Relaxed structures from a DFT study of a Si dangling bond (backed by two Si and one Ge) near the interface of HfO2/SiO2 on Si0.5Ge0.5(001) strained to Si

They can include metastable forms and reference structures, such as a clean host or a free molecule. Learned potentials proposed many of the starting structures, and made any amorphous part.

A reaction's end (Ge40H4Hf33O130Si82), relaxed in r2SCAN:
289
Lattice="10.8885 0 0 0 10.8885 0 1.0953 -0.3708 38.3968" pbc="T T T"
O 2.859 2.724 0.002
O 8.325 8.101 0.052
Si 9.472 9.251 0.142
Si 4.044 3.84 0.162
Si 1.981 7.032 0.24
Si 4.05 9.413 0.226
Si 1.605 1.718 0.267
Si 7.223 6.945 0.346
Si 7.496 1.787 0.424
Si 9.13 3.594 0.434
Si 0.215 8.085 1.436
Si 2.843 0.068 1.489
Si 5.659 2.727 1.539
Ge 5.614 8.201 1.531
Si 8.487 0.022 1.569
Si 3.037 5.466 1.575
Ge 0.084 2.773 1.675
Si 8.32 5.387 1.678
Si 4.268 1.355 2.903
Si 9.775 6.765 2.932
Ge 1.555 9.491 2.882
Ge 7.029 9.577 2.941
Ge 1.565 4.172 2.975
Ge 4.331 6.814 3.028
Ge 9.765 1.293 3.107
Ge 6.943 4.063 3.063
Si 5.595 -0.003 4.338
Si 2.932 2.719 4.297
Si 8.4 8.144 4.29
Si 8.371 2.708 4.416
Si 0.184 5.466 4.404
Si 2.936 8.198 4.352
Ge 0.272 10.813 4.449
Ge 5.649 5.458 4.495
Ge 6.991 1.328 5.754
Ge 1.638 1.381 5.796
Ge 4.202 4.063 5.795
Si 9.739 4.071 5.785
Ge 1.585 6.821 5.755
Ge 7.085 6.848 5.819
Si 4.289 9.522 5.771
Ge 9.69 9.475 5.786
Si 2.973 -0.008 7.189
Si 8.365 -0.005 7.165
Ge 5.628 2.706 7.175
Si 11.083 2.705 7.171
Si 8.415 5.426 7.192
Si 2.917 5.479 7.19
Ge 11.089 8.137 7.21
Si 5.634 8.167 7.185
Si 9.725 1.335 8.544
Ge 4.29 1.352 8.632
Ge 1.572 4.087 8.562
Ge 7.011 4.085 8.582
Si 4.294 6.788 8.58
Ge 9.717 6.783 8.646
Ge 1.587 9.535 8.597
Ge 7.038 9.51 8.58
Si 8.377 2.679 9.93
Ge 5.701 -0.004 10.035
Si 11.015 -0.045 9.954
Si 2.965 2.787 9.982
Si 5.617 5.418 9.986
Si 2.971 8.156 9.97
Si 8.373 8.17 10.033
Ge 11.107 5.416 10.051
Ge 1.555 1.357 11.214
Si 4.33 4.07 11.445
Ge 9.628 4.055 11.386
Ge 1.628 6.824 11.418
Ge 6.979 6.781 11.384
Ge 4.328 9.489 11.419
Si 9.711 9.509 11.444
Ge 7.117 1.348 11.459
Si 2.907 0.061 12.629
Ge 11.025 2.602 12.673
Si 5.705 2.69 12.83
Si 8.312 5.447 12.811
Si 3.041 5.507 12.816
Si 11.086 8.155 12.795
Si 8.361 -0.096 12.928
Ge 5.695 8.149 12.921
Ge 1.482 4.131 13.92
Si 4.529 0.999 14.01
Ge 1.647 9.563 14.037
Si 9.676 6.836 14.16
Ge 9.756 1.275 14.266
Ge 6.977 4.097 14.313
Ge 4.214 6.891 14.402
Ge 6.977 9.548 14.497
H 3.837 2.275 14.834
Si 10.876 5.247 15.342
Si 2.465 2.702 15.436
Si 0.585 0.174 15.477
Si 8.715 2.972 15.504
Si 3.346 8.855 15.544
Si 5.85 5.762 15.651
O 1.695 1.348 15.824
Si 8.24 7.862 15.761
Si 5.132 10.509 15.8
O 9.843 4.095 15.952
O 7.075 6.756 16.074
H 0.79 5.844 16.431
O 2.946 3.438 16.771
O 8.186 2.231 16.854
O 11.251 10.324 16.922
O 2.504 8.689 16.988
O 5.135 5.396 17.069
O 8.938 8.101 17.242
Si 1.323 9.389 17.865
Si 2.569 3.427 18.349
O 6.468 3.542 18.271
O 10.035 5.944 18.314
Si 7.867 2.734 18.357
O 1.053 4.015 18.47
Si 5.324 4.659 18.483
Si 9.801 7.538 18.507
O 11.24 8.277 18.534
O 9.22 3.51 18.848
O 2.672 1.922 18.894
O 3.831 4.231 18.997
Si 10.483 4.542 19.008
O 2.005 10.265 19.044
O 7.493 1.502 19.303
O 5.959 5.595 19.64
Si 2.09 0.773 19.86
O 9.024 7.778 19.944
O 0.583 1.282 20.222
O 6.683 10.086 20.318
Si 7.554 0.555 20.593
O 10.708 4.809 20.573
O 9.148 0.259 20.791
O 2.96 0.615 21.207
Si 6.399 5.203 21.153
Si 10.411 1.042 21.392
O 7.838 4.538 21.425
Si 9.213 8.01 21.546
Hf 6.013 8.817 21.645
O 5.296 4.167 21.774
O 6.396 6.677 21.851
O 10.386 8.964 21.92
O 7.093 1.229 21.979
O 3.271 5.774 21.997
O 10.056 2.432 22.229
Hf 9.72 4.477 22.182
O 4.162 8.248 22.218
O 9.327 6.599 22.401
O 7.874 8.591 22.38
O 2.861 3.161 22.506
Si 3.902 4.381 22.53
O 1.566 7.707 22.488
O 11.07 0.294 22.673
Si 3.031 7.2 22.706
O 5.408 10.296 22.909
Hf 3.167 1.049 23.124
O 11.309 4.83 23.485
Hf 0.71 9.246 23.458
O 2.602 9.971 23.62
Hf 7.602 6.661 23.667
Hf 6.597 0.867 23.867
O 4.92 1.975 23.918
O 1.609 1.826 24.073
O 6.491 5.028 24.149
O 3.857 4.618 24.186
Hf 10.455 1.552 24.293
O 8.429 2.003 24.334
O 8.878 4.886 24.284
O 3.366 7.222 24.38
O 5.899 7.636 24.376
Hf 1.863 3.842 24.509
Hf 4.456 9.21 24.458
O 11.484 7.842 24.996
Hf 10.452 6.048 25.07
O 8.754 7.471 25.122
O 10.651 10.613 25.066
O 6.243 10.162 25.221
Hf 7.521 3.623 25.343
Hf 5.061 5.939 25.315
O 3.738 0.348 25.389
O 11.018 3.086 25.593
O 1.401 5.493 25.804
O 6.603 1.686 25.876
Hf 4.563 2.211 26.055
O 2.738 3.021 26.232
O 5.608 4.025 26.259
Hf 2.179 7.329 26.343
O 3.738 8.785 26.363
O 6.724 6.28 26.652
O 3.782 6.035 26.839
O 9.809 6.003 26.942
O 8.624 9.779 26.856
Hf 6.838 -0.237 27.087
Hf 8.319 7.597 27.117
Hf 10.543 10.428 27.12
O 1.477 0.783 27.176
O 8.018 3.766 27.235
O 1.302 9.128 27.201
Hf 3.042 10.483 27.237
O 9.947 1.46 27.363
Hf 0.961 2.723 27.489
O 4.716 0.895 27.682
O 6.517 8.821 27.884
Hf 6.532 4.922 28.221
O 1.968 6.913 28.403
O 9.994 7.952 28.354
O 7.29 1.14 28.519
O 10.412 3.921 28.532
O 2.263 3.799 28.648
Hf 8.899 2.503 28.706
O 4.928 3.67 28.778
Hf 3.4 5.48 28.821
O 8.043 6.179 28.88
Hf 9.975 5.861 29.083
O 5.247 6.392 29.175
O 2.792 9.729 29.198
O 10.642 10.341 29.203
Hf 0.855 8.518 29.309
Hf 5.623 1.887 29.532
O 0.95 1.873 29.673
O 7.321 3.475 29.732
Hf 5.792 8.329 29.716
O 5.438 10.486 29.985
O 3.755 1.51 30.222
O 11.091 6.94 30.444
Hf 2.384 2.973 30.526
O 9.302 1.886 30.6
O 2.936 5.115 30.709
O 7.407 8.2 30.695
Hf 3.636 10.365 30.847
Hf 10.924 0.495 30.912
O 9.559 4.671 31.064
O 4.428 8.47 31.213
O 0.937 9.364 31.217
O 5.874 2.51 31.565
Hf 7.952 3.245 31.722
O 1.972 0.858 31.926
O 1.079 3.692 31.972
Si 10.6 4.504 32.279
Si 7.734 8.403 32.264
O 3.523 3.38 32.399
O 7.1 4.93 32.402
O 9.194 7.844 32.534
Hf 11.186 7.869 32.472
O 9.903 0.095 32.601
O 2.416 7.213 32.585
O 7.483 9.953 32.629
Si 4.855 2.602 32.841
Hf 2.535 5.185 32.783
O 11.256 5.812 32.949
O 7.825 1.705 32.952
O 3.237 9.837 33.021
O 6.523 7.592 33.083
Si 8.428 0.245 33.241
O 4.286 1.116 33.207
Si 2.773 0.474 33.313
O 4.748 5.943 33.265
Hf 4.079 7.951 33.283
O 9.784 3.575 33.374
Si 6.398 5.938 33.417
O 5.462 3.318 34.175
O 11.219 8.717 34.264
O 1.947 0.772 34.631
O 2.463 5.191 34.743
O 7.208 5.837 34.831
O 8.283 0.058 34.864
Si 10.005 3.425 35.037
O 3.441 7.608 35.141
O 11.529 2.871 35.384
O 8.806 2.504 35.572
O 9.67 4.908 35.568
O 9.283 7.46 35.573
O 3.507 2.536 35.65
Si 5.135 2.792 35.702
Si 10.782 8.13 35.695
O 6.215 1.559 35.832
Si 1.978 1.947 35.758
Si 8.517 6.047 35.785
Si 2.467 6.443 35.764
Si 7.828 1.234 35.873
O 11.848 6.968 36.054
O 10.843 9.205 36.944
O 5.471 3.785 36.954
O 1.892 1.242 37.214
O 2.894 5.867 37.226
O 7.916 5.943 37.29
O 8.163 0.767 37.372
H 5.753 9.589 37.38
H 10.702 3.642 37.498
O 4.025 7.922 38.204

A reaction's end (Ge40H4Hf33O130Si82), relaxed in r2SCAN:
289
Lattice="10.8885 0 0 0 10.8885 0 1.0953 -0.3708 38.3968" pbc="T T T"
O 2.845 2.741 0.006
O 8.309 8.119 0.053
Si 9.46 9.264 0.142
Si 4.033 3.853 0.164
Si 1.969 7.046 0.243
Si 4.035 9.43 0.232
Si 1.593 1.732 0.271
Si 7.211 6.96 0.347
Si 7.483 1.8 0.429
Si 9.116 3.61 0.438
Si 0.201 8.099 1.44
Si 2.83 0.085 1.497
Si 5.644 2.742 1.545
Ge 5.6 8.216 1.535
Si 8.475 0.036 1.572
Si 3.025 5.481 1.579
Ge 0.07 2.789 1.678
Si 8.306 5.404 1.683
Si 4.25 1.374 2.913
Si 9.759 6.783 2.94
Ge 1.538 9.509 2.888
Ge 7.013 9.595 2.946
Ge 1.549 4.189 2.981
Ge 4.314 6.833 3.033
Ge 9.748 1.312 3.112
Ge 6.926 4.082 3.068
Si 5.581 0.018 4.347
Si 2.912 2.738 4.308
Si 8.382 8.163 4.298
Si 8.355 2.728 4.422
Si 0.168 5.484 4.412
Si 2.919 8.217 4.359
Ge 5.632 5.477 4.5
Ge 0.254 10.832 4.455
Ge 1.611 1.404 5.808
Ge 6.975 1.351 5.764
Ge 4.186 4.083 5.803
Si 9.719 4.092 5.794
Ge 1.568 6.84 5.763
Ge 7.064 6.87 5.828
Si 4.269 9.546 5.779
Ge 9.672 9.496 5.794
Si 2.951 0.015 7.196
Si 8.351 0.019 7.176
Ge 5.614 2.732 7.189
Si 11.056 2.728 7.189
Si 8.393 5.446 7.201
Si 2.898 5.497 7.199
Si 5.614 8.193 7.194
Ge 11.071 8.158 7.218
Ge 4.266 1.378 8.637
Si 9.695 1.361 8.571
Ge 1.552 4.109 8.575
Ge 6.996 4.11 8.605
Si 4.272 6.813 8.586
Ge 7.019 9.539 8.588
Ge 1.566 9.558 8.606
Ge 9.697 6.802 8.652
Ge 5.677 0.024 10.039
Si 11.003 -0.016 9.968
Si 8.343 2.698 9.974
Si 2.944 2.808 9.997
Si 5.596 5.453 9.996
Si 2.946 8.174 9.977
Si 8.357 8.198 10.036
Ge 11.081 5.436 10.062
Ge 1.546 1.372 11.241
Ge 9.624 4.067 11.413
Ge 6.972 6.808 11.393
Ge 1.592 6.855 11.428
Ge 4.299 9.517 11.412
Si 9.685 9.543 11.447
Ge 7.036 1.391 11.501
Si 4.299 4.118 11.45
Si 2.924 0.087 12.648
Ge 11.046 2.641 12.711
Si 2.974 5.513 12.823
Si 8.302 5.467 12.821
Si 11.057 8.19 12.805
Si 8.338 -0.048 12.917
Si 5.623 2.748 12.88
Ge 5.668 8.172 12.912
Ge 1.552 4.076 14.02
Ge 1.617 9.61 14.042
Si 4.244 1.315 14.158
Si 9.694 6.821 14.166
Ge 9.744 1.288 14.261
Ge 6.966 4.122 14.318
Ge 4.207 6.878 14.38
Ge 7.031 9.524 14.479
Si 2.64 2.511 15.374
Si 10.899 5.223 15.354
Si 0.545 0.192 15.52
Si 8.703 2.98 15.499
Si 3.266 8.791 15.533
Si 5.054 10.44 15.519
Si 5.842 5.772 15.657
Si 8.26 7.833 15.769
O 1.567 1.401 15.924
O 9.816 4.109 15.956
O 7.054 6.78 16.081
H 0.761 5.874 16.449
O 3.1 3.301 16.721
O 8.169 2.214 16.838
H 5.292 0.033 16.911
O 11.21 10.274 16.933
O 2.499 8.683 17.01
O 5.128 5.419 17.075
O 8.952 8.063 17.251
Si 1.298 9.369 17.883
Si 7.877 2.724 18.346
Si 2.616 3.365 18.267
O 6.497 3.564 18.252
O 10.055 5.9 18.327
O 1.092 3.967 18.376
Si 5.325 4.653 18.473
Si 9.812 7.491 18.515
O 11.247 8.235 18.552
O 9.256 3.459 18.825
O 2.698 1.881 18.881
O 3.838 4.197 18.965
Si 10.534 4.481 18.97
O 1.981 10.248 19.056
O 7.471 1.5 19.294
O 5.946 5.587 19.641
Si 2.093 0.762 19.862
O 9.025 7.743 19.943
O 0.596 1.294 20.227
O 6.693 10.074 20.312
O 10.767 4.724 20.542
Si 7.559 0.549 20.584
O 9.156 0.264 20.764
Si 6.414 5.192 21.144
O 2.965 0.597 21.207
Si 10.415 1.041 21.387
O 7.862 4.535 21.396
Si 9.227 7.995 21.54
Hf 6.029 8.805 21.645
O 5.318 4.154 21.777
O 6.415 6.665 21.846
O 10.404 8.952 21.897
O 7.106 1.215 21.976
O 3.289 5.761 21.993
O 10.055 2.423 22.233
Hf 9.751 4.471 22.151
O 4.176 8.236 22.208
O 9.351 6.584 22.394
O 7.892 8.578 22.376
O 2.879 3.148 22.504
Si 3.921 4.368 22.527
O 1.58 7.695 22.479
O 11.063 0.282 22.666
Si 3.045 7.188 22.698
O 5.422 10.283 22.906
Hf 3.178 1.039 23.122
Hf 0.72 9.234 23.446
O 11.322 4.82 23.471
O 2.61 9.958 23.614
Hf 7.617 6.645 23.661
Hf 6.608 0.855 23.866
O 4.933 1.965 23.914
O 1.615 1.815 24.062
O 6.502 5.017 24.146
O 3.87 4.607 24.183
Hf 10.461 1.542 24.289
O 8.436 1.987 24.335
O 8.891 4.871 24.274
O 3.378 7.213 24.373
O 5.912 7.625 24.366
Hf 1.874 3.831 24.501
Hf 4.467 9.199 24.454
O 11.493 7.831 24.985
Hf 10.461 6.035 25.062
O 8.764 7.459 25.114
O 10.662 10.602 25.061
O 6.248 10.153 25.221
Hf 7.533 3.613 25.339
Hf 5.072 5.931 25.311
O 3.744 0.341 25.382
O 11.027 3.079 25.585
O 1.411 5.484 25.794
O 6.61 1.677 25.876
Hf 4.572 2.204 26.051
O 2.745 3.012 26.226
O 5.618 4.017 26.256
Hf 2.186 7.321 26.336
O 3.745 8.777 26.357
O 6.731 6.276 26.649
O 3.79 6.029 26.834
O 9.82 5.997 26.936
O 8.631 9.772 26.85
Hf 6.846 -0.243 27.086
Hf 8.329 7.59 27.11
Hf 10.55 10.421 27.116
O 1.483 0.777 27.173
O 8.027 3.76 27.231
O 1.309 9.121 27.194
Hf 3.048 10.477 27.23
O 9.952 1.455 27.358
Hf 0.967 2.717 27.484
O 4.721 0.89 27.678
O 6.524 8.817 27.883
Hf 6.539 4.917 28.217
O 10.002 7.948 28.347
O 1.973 6.905 28.397
O 7.296 1.135 28.518
O 10.419 3.916 28.528
O 2.27 3.793 28.644
Hf 8.906 2.497 28.703
O 4.934 3.667 28.775
Hf 3.407 5.474 28.818
O 8.052 6.175 28.873
Hf 9.984 5.856 29.078
O 5.254 6.388 29.172
O 2.798 9.723 29.192
O 10.649 10.336 29.2
Hf 0.862 8.513 29.305
Hf 5.628 1.882 29.531
O 0.954 1.869 29.67
O 7.327 3.472 29.728
Hf 5.795 8.327 29.714
O 5.44 10.485 29.984
O 3.758 1.508 30.22
O 11.097 6.938 30.44
Hf 2.386 2.97 30.524
O 9.307 1.883 30.597
O 2.936 5.114 30.704
O 7.41 8.201 30.693
Hf 3.637 10.363 30.843
Hf 10.928 0.492 30.91
O 9.564 4.669 31.06
O 4.431 8.469 31.211
O 0.945 9.363 31.213
O 5.877 2.51 31.564
Hf 7.956 3.245 31.719
O 1.974 0.859 31.924
O 1.082 3.691 31.972
Si 10.603 4.504 32.277
Si 7.737 8.403 32.262
O 3.527 3.381 32.395
O 7.102 4.929 32.401
O 9.198 7.842 32.529
Hf 11.19 7.87 32.469
O 9.907 0.093 32.6
O 2.419 7.214 32.584
O 7.488 9.952 32.63
Si 4.858 2.604 32.84
Hf 2.539 5.186 32.782
O 7.83 1.705 32.948
O 11.26 5.814 32.946
O 3.24 9.839 33.019
O 6.526 7.591 33.08
Si 8.433 0.245 33.242
O 4.288 1.119 33.208
Si 2.775 0.476 33.312
O 4.75 5.944 33.263
Hf 4.082 7.952 33.281
O 9.785 3.58 33.373
Si 6.399 5.938 33.415
O 5.461 3.323 34.175
O 11.218 8.72 34.262
O 1.948 0.776 34.629
O 2.464 5.196 34.743
O 7.207 5.839 34.831
O 8.284 0.064 34.865
Si 10.003 3.43 35.037
O 3.442 7.613 35.139
O 11.527 2.876 35.384
O 8.803 2.51 35.57
O 9.668 4.914 35.569
O 9.281 7.465 35.571
O 3.505 2.54 35.65
Si 5.132 2.797 35.702
Si 10.779 8.136 35.694
O 6.213 1.565 35.831
Si 1.976 1.951 35.757
Si 8.515 6.052 35.785
Si 2.467 6.449 35.763
Si 7.826 1.241 35.873
O 11.847 6.975 36.052
O 10.838 9.211 36.943
O 5.465 3.791 36.955
O 1.886 1.249 37.215
O 2.89 5.879 37.228
O 7.911 5.953 37.29
O 8.158 0.779 37.375
H 5.738 9.608 37.387
H 10.685 3.656 37.501
O 4.009 7.941 38.209

A reaction's end (Ge40H4Hf33O130Si82), relaxed in r2SCAN:
289
Lattice="10.8885 0 0 0 10.8885 0 1.0953 -0.3708 38.3968" pbc="T T T"
O 2.803 2.772 0.002
O 8.261 8.152 0.041
Si 9.424 9.286 0.129
Si 3.999 3.875 0.157
Si 1.929 7.064 0.237
Si 3.983 9.454 0.209
Si 1.558 1.754 0.265
Si 7.174 6.983 0.332
Si 7.45 1.825 0.42
Si 9.077 3.636 0.423
Si 0.157 8.119 1.428
Si 2.789 0.107 1.485
Si 5.606 2.763 1.532
Ge 5.552 8.239 1.504
Si 8.439 0.062 1.559
Si 2.989 5.505 1.57
Ge 10.917 2.813 1.661
Si 8.265 5.429 1.669
Si 4.205 1.401 2.895
Si 9.711 6.812 2.925
Ge 1.488 9.537 2.871
Ge 6.959 9.624 2.914
Ge 1.502 4.219 2.96
Ge 4.271 6.866 3.017
Ge 9.702 1.343 3.099
Ge 6.88 4.113 3.051
Si 5.53 0.043 4.323
Si 2.862 2.766 4.283
Si 2.869 8.246 4.339
Si 8.323 8.196 4.267
Ge 0.205 -0.028 4.439
Si 8.305 2.758 4.405
Si 11.007 5.512 4.391
Ge 5.584 5.509 4.483
Ge 6.918 1.38 5.737
Ge 1.514 6.87 5.74
Ge 1.559 1.44 5.785
Ge 4.13 4.114 5.775
Si 9.666 4.127 5.773
Ge 7.009 6.913 5.803
Ge 9.606 9.529 5.763
Si 4.212 9.58 5.756
Si 2.89 0.049 7.173
Si 8.292 0.053 7.15
Ge 5.552 2.758 7.158
Si 11.004 2.764 7.166
Si 2.842 5.524 7.171
Si 8.337 5.49 7.168
Si 5.554 8.23 7.171
Ge 10.999 8.185 7.179
Si 9.634 1.401 8.537
Ge 4.2 1.415 8.613
Ge 1.497 4.145 8.557
Ge 6.929 4.157 8.553
Si 4.21 6.844 8.554
Ge 9.638 6.834 8.63
Ge 1.478 9.596 8.559
Ge 6.955 9.582 8.565
Si 10.931 0.023 9.938
Si 8.289 2.768 9.913
Si 2.845 8.197 9.912
Ge 5.612 0.068 10.019
Si 2.881 2.843 9.982
Si 5.53 5.477 9.961
Ge 11.024 5.472 10.043
Si 8.292 8.235 10.004
Ge 1.475 1.404 11.216
Ge 6.924 6.82 11.345
Ge 4.176 9.553 11.329
Ge 6.959 1.506 11.435
Ge 9.567 4.101 11.391
Si 4.229 4.164 11.435
Ge 1.518 6.902 11.412
Si 9.607 9.584 11.418
Si 2.86 0.128 12.62
Ge 10.974 2.656 12.696
Si 8.258 0.06 12.834
Si 8.253 5.503 12.802
Si 2.897 5.55 12.808
Ge 5.503 8.123 12.794
Si 10.994 8.253 12.791
Si 5.555 2.815 12.884
Ge 1.498 4.085 14.007
Ge 1.568 9.652 14.028
Ge 6.442 9.931 14.043
Si 4.214 1.308 14.128
Si 9.65 6.857 14.142
Ge 9.673 1.308 14.267
Ge 6.928 4.19 14.327
Ge 4.106 6.914 14.389
Si 2.612 2.511 15.349
Si 10.859 5.254 15.332
Si 0.496 0.209 15.526
Si 8.66 3.019 15.501
Si 3.257 8.89 15.511
Si 5.841 5.907 15.624
H 8.129 9.296 15.601
Si 5 10.598 15.77
O 1.511 1.433 15.918
O 9.764 4.162 15.948
O 6.934 7.095 15.903
Si 8.373 7.851 15.876
H 0.71 5.917 16.428
O 3.146 3.274 16.686
O 8.195 2.223 16.846
O 11.176 10.278 16.939
O 2.462 8.701 16.972
O 5.269 5.508 17.093
O 8.982 7.819 17.381
Si 1.293 9.382 17.879
Si 2.72 3.328 18.249
O 6.61 3.618 18.282
Si 7.947 2.712 18.369
O 1.193 3.9 18.399
O 10.228 5.823 18.444
Si 5.423 4.692 18.468
Si 9.914 7.391 18.625
O 11.283 8.242 18.594
O 9.359 3.387 18.847
O 2.82 1.857 18.888
O 3.937 4.192 18.91
Si 10.653 4.38 19.037
O 1.99 10.264 19.041
O 7.509 1.495 19.313
O 5.989 5.613 19.673
Si 2.164 0.761 19.863
O 9.103 7.651 20.029
O 0.683 1.335 20.25
O 6.788 10.041 20.328
Si 7.636 0.528 20.591
O 10.871 4.592 20.614
O 9.243 0.266 20.743
O 3.03 0.563 21.208
Si 6.461 5.179 21.164
Si 10.493 1.036 21.393
O 7.914 4.524 21.4
Si 9.278 7.955 21.613
Hf 6.087 8.78 21.653
O 5.363 4.136 21.786
O 6.466 6.64 21.887
O 10.431 8.945 21.949
O 7.189 1.175 21.994
O 3.329 5.736 22.005
Hf 9.789 4.434 22.19
O 4.233 8.208 22.223
O 10.092 2.388 22.271
O 7.934 8.541 22.423
O 2.922 3.122 22.503
Si 3.962 4.343 22.535
O 9.416 6.552 22.473
O 1.629 7.684 22.48
O 11.151 0.269 22.664
Si 3.091 7.167 22.706
O 5.483 10.25 22.913
Hf 3.217 1.02 23.123
O 11.359 4.795 23.499
Hf 0.776 9.22 23.466
O 2.669 9.937 23.622
Hf 7.648 6.615 23.703
Hf 6.656 0.828 23.876
O 4.976 1.933 23.914
O 1.664 1.799 24.081
O 3.908 4.574 24.194
O 6.534 4.982 24.166
Hf 10.507 1.519 24.298
O 8.924 4.838 24.312
O 8.478 1.96 24.362
O 3.416 7.186 24.383
O 5.948 7.595 24.402
Hf 1.913 3.811 24.521
Hf 4.513 9.174 24.464
O 11.536 7.81 24.994
Hf 10.495 6.019 25.077
O 8.801 7.443 25.142
O 10.7 10.576 25.064
O 6.284 10.131 25.233
Hf 5.101 5.901 25.329
O 3.779 0.323 25.395
Hf 7.567 3.583 25.362
O 11.063 3.052 25.598
O 1.443 5.463 25.814
O 6.641 1.652 25.889
Hf 4.602 2.18 26.054
O 2.78 2.994 26.246
O 5.648 3.991 26.278
Hf 2.22 7.302 26.35
O 3.775 8.759 26.365
O 6.763 6.252 26.663
O 3.821 6.009 26.849
O 8.659 9.756 26.864
O 9.854 5.979 26.953
Hf 6.878 -0.258 27.099
Hf 8.356 7.572 27.131
Hf 10.579 10.403 27.124
O 1.509 0.758 27.18
O 1.337 9.103 27.204
Hf 3.076 10.46 27.237
O 8.055 3.742 27.253
O 9.976 1.435 27.367
Hf 0.994 2.697 27.497
O 4.744 0.88 27.691
O 6.546 8.801 27.893
Hf 6.565 4.901 28.234
O 2.004 6.891 28.409
O 10.029 7.933 28.359
O 7.318 1.117 28.535
O 10.445 3.894 28.54
Hf 8.932 2.476 28.716
O 2.291 3.777 28.657
O 4.954 3.662 28.798
Hf 3.436 5.453 28.832
O 8.08 6.157 28.887
Hf 10.011 5.836 29.088
O 5.279 6.375 29.186
O 2.822 9.71 29.2
O 10.672 10.32 29.206
Hf 0.888 8.497 29.313
Hf 5.645 1.868 29.539
O 0.97 1.849 29.676
O 7.347 3.451 29.738
Hf 5.807 8.317 29.72
O 5.457 10.476 29.997
O 3.774 1.497 30.229
O 11.122 6.922 30.449
Hf 2.397 2.955 30.534
O 9.328 1.87 30.613
O 2.948 5.102 30.715
O 7.424 8.193 30.693
Hf 10.943 0.475 30.918
Hf 3.653 10.355 30.852
O 9.575 4.66 31.059
O 4.441 8.459 31.218
O 0.961 9.35 31.221
O 5.886 2.5 31.571
Hf 7.968 3.233 31.727
O 1.986 0.849 31.928
O 1.088 3.679 31.978
Si 10.61 4.495 32.278
Si 7.746 8.388 32.264
O 3.53 3.367 32.403
O 7.105 4.918 32.395
O 9.205 7.822 32.53
Hf 11.198 7.858 32.471
O 9.915 0.077 32.607
O 2.424 7.205 32.589
O 7.497 9.935 32.638
Si 4.864 2.594 32.843
Hf 2.545 5.175 32.787
O 7.836 1.689 32.951
O 11.266 5.802 32.953
O 3.25 9.83 33.027
O 6.529 7.577 33.074
Si 8.44 0.231 33.246
O 4.297 1.109 33.218
Si 2.784 0.467 33.318
O 4.75 5.932 33.262
Hf 4.087 7.943 33.284
O 9.779 3.575 33.368
Si 6.399 5.925 33.408
O 5.462 3.324 34.175
O 11.217 8.722 34.257
O 1.945 0.77 34.627
O 2.461 5.191 34.749
O 7.204 5.828 34.824
O 8.281 0.058 34.871
Si 9.994 3.429 35.032
O 3.443 7.606 35.142
O 11.518 2.874 35.375
O 3.496 2.539 35.644
O 8.791 2.512 35.565
O 9.663 4.914 35.562
O 9.275 7.465 35.561
Si 1.966 1.951 35.749
Si 5.122 2.8 35.698
Si 10.771 8.14 35.686
O 6.2 1.566 35.829
Si 8.509 6.052 35.776
Si 2.458 6.448 35.762
Si 7.813 1.242 35.867
O 11.84 6.982 36.048
O 5.446 3.798 36.949
O 10.818 9.22 36.932
O 1.863 1.256 37.208
O 2.869 5.879 37.231
O 7.897 5.959 37.277
O 8.137 0.787 37.372
H 5.677 9.634 37.361
H 10.65 3.682 37.488
O 3.95 7.969 38.195
